orthorhombic bismuth vanadium tetraoxide (BiVO4) in #36 by r2SCAN => E_f -2.01 eV atom⁻¹
rhombohedral Bi5MnLaCa3 in #166 by r2SCAN => E_f -0.75 eV atom⁻¹